r²SCAN with HSE06 band edges run on monoclinic LaY₇O₁₂ (lanthanum yttrium oxide) in C2/c, monoclinic, fluorine substituting for oxygen (FO), site 8f at 0.13 0.36 0.03 (remark: further charges may be stable) finished: number of unpaired spins in charge state +1 = 0.00, number of unpaired spins in charge state 0 = 1
r²SCAN+rVV10 with HSE06 band edges run on MgCdTe2 in R3m, Cr on Mg's site finished: number of unpaired spins in charge state +1 = 3, number of unpaired spins in charge state 0 = 4, number of unpaired spins in charge state -1 = 5
r2SCAN run on rhombohedral MgTiF₆ (magnesium titanium fluoride) in R3̄, rhombohedral, (011̄2) face, top layer F, then 2 F, from the bulk band edges finished: CBM depth below vacuum = 5.22 eV
r2SCAN run on half-Heusler YPdSb(100), top layer half a plane of Pd, then YSb finished: half the trace of the surface stress tensor (tensile positive) = 0.6 N/m
HSE06 run on tetragonal Ag₂InGaTe₄ (silver indium gallium telluride) in I4̄, tetragonal, (110) face, top layer AgGaTe₂, then Te, from the bulk band edges finished: CBM depth below vacuum = 4.33 eV
r²SCAN with HSE06 band edges run on orthorhombic ordered Hf₀.₅Zr₀.₅O₂ in Cmmm, orthorhombic, titanium substituting for zirconium (TiZr) finished: ZPL for capture of a valence-band hole (initial charge state -1) = 3.84 eV, relaxation energy for hole capture in charge state -1 = 1.10 eV, ⟨ħω⟩ (h⁺ capture, initial q = -1) = 74 meV, lower limit of the Huang-Rhys parameter for hole capture at q = -1 = 14.9, classical barrier for nonradiative hole capture in charge state -1 = 1.70 eV, peak emission energy E_em for hole capture at charge -1 (if radiative) = 2.74 eV
HSE06 run on monoclinic Hg₂CdS₃ (mercury cadmium sulfide) in Cc, monoclinic, (010) face, top layer HgCdS₂, then HgCdS₂, from the bulk band edges finished: CBM depth below vacuum = 5.39 eV
r²SCAN with HSE06 band edges run on corundum-type In2O3 in R-3c, interstitial H, in the growth that favours it most finished: formation energy with the Fermi level at midgap = -0.45 eV
r²SCAN+rVV10 run on Ba2.688Sr0.312GeO in Pnma, random alloy finished: enthalpy of mixing = 6.1 meV/atom, ΔH_mix/[x(1 − x)] = 0.109 eV per shared site, crystallographic density D_x = 5.38 g/cc, volume in excess of the Vegard's law prediction = 0.1 %
HSE06 run on La2Ti2O7 in P21, Ti on La's site, site 2a at 0.35 0.54 0.89 (remark: further charges may be stable) finished: ZPL for capture of a valence-band hole (initial charge state 0) = 3.39 eV, relaxation energy for hole capture in charge state 0 = 1.43 eV, ⟨ħω⟩ (h⁺ capture, initial q = 0) = 68 meV, lower limit of the Huang-Rhys parameter for hole capture at q = 0 = 20.9, classical barrier for nonradiative hole capture in charge state 0 = 0.68 eV, peak emission energy E_em for hole capture at charge 0 (if radiative) = 1.96 eV
r2SCAN run on rhombohedral Ni3Se2 in R32, neutral Se vacancy, Se-rich (remark: ends as Ni on Se's site beside a vacancy of Ni) finished: formation energy = 3.57 eV
r²SCAN with HSE06 band edges run on xenotime YPO₄ in I4₁/amd, tetragonal, chlorine substituting for oxygen (ClO) finished: PL band width W(300 K) for hole capture by the -1 state = 0.92 eV
r2SCAN run on orthorhombic Ca₂TaN₃ (calcium tantalum nitride) in Cmc2₁, orthorhombic, (010) face, top layer N, then Ca₂Ta, from the bulk band edges finished: CBM depth below vacuum = 0.43 eV
r²SCAN with HSE06 band edges run on tetragonal BaAg₂O₂ (barium silver oxide) in I4₁/amd, tetragonal, vacancy on the oxygen sublattice (VO), in equilibrium with the phases into which the crystal would decompose finished: E_form at the VBM (q = +2) = 0.57 eV, E_form at the VBM (q = +1) = 1.15 eV, E_form at the VBM (q = 0) = 2.31 eV, E_form at the VBM (q = -1) = 5.40 eV, E_form at the VBM (q = -2) = 8.24 eV, E_form at the VBM (q = -3) = 11.34 eV
r²SCAN+rVV10 run on tetragonal Cu₂BeGeTe₄(103) in I4̄, tetragonal, top layer Cu, then Te, from the bulk band edges finished: ionisation energy = 5.28 eV
r2SCAN run on sinoite (Si₂ON₂), (010) face, top layer 2 N, then 2 Si finished: height of occupied surface states above the valence-band maximum (VBM) = 0.38 eV, energy separation of unfilled surface states below the conduction-band bottom = 1.47 eV, half the trace of the surface stress tensor (tensile positive) = 0.8 N/m